DFT results

AgCoSbF6 (P42nm); PBE+U; V/N 16 Å³/atom